First-principles data

Formula & Space group & Theory & Cell volume per atom [Å^3/atom] \\
\hline
SnZn₅Ca₅Li & Imm2 & SG4 & 23 \\